Q: What does DFT (r2SCAN) give for tetragonal SrMgPd2Al (space group I-4m2, no. 119)?
A: The n(Pd 4d) per atom summed over filled states is 9.6, the centre of gravity of the occupied Pd 4d states with respect to the Fermi energy is -3.31 eV, the n(Al 3p) per atom summed over filled states is 2.5 and the centre of gravity of the occupied Al 3p states with respect to the Fermi energy is -2.80 eV.

Q: What does DFT (r2SCAN) give for tetragonal HfTiSb (space group P4/nmm, no. 129)?
A: The n(Hf 5d) per atom summed over filled states is 3.3, the centre of gravity of the occupied Hf 5d states with respect to the Fermi energy is -2.41 eV, the n(Ti 3d) per atom summed over filled states is 3.1, the centre of gravity of the occupied Ti 3d states with respect to the Fermi energy is -1.36 eV, the n(Sb 5s) per atom summed over filled states is 1.4 and the centre of gravity of the occupied Sb 5s states with respect to the Fermi energy is -10.79 eV.